DFT results

crystal & case & theory & remark & average bond length for the stretching mode [Å] \\
\hline
amorphous SiO2 with 4.1 OH per nm² & band of the Hf-N stretch of N bonded to two C and Hf (mixed with the skeletal bend at N bonded to two C and Hf; rock of CH3 bonded to N; the 3rd highest in wavenumber of 3 such; one mode per cell) at the reacting site after the step O-H* + Hf(NEtMe)4 → O-Hf(NEtMe)3* + HNEtMe, 1.5 nm² cell & rev-vdW-DF2 & one small patch, and a learned potential made the glass; the product may have lower forms & 2.117 \\
bare silicon (001) surface with a 2×1 reconstruction & band of the C-Si stretch of SiH bonded to C and two Cl (mixed with the skeletal bend at C bonded to four Si; one mode per cell) at the reacting site after the step SiH2Cl2(g) → SiHCl2* + H* (at the two atoms of one dimer (bare Si and bare C)), 2.4 nm² cell & rev-vdW-DF2 & the product may have lower forms & 1.861 \\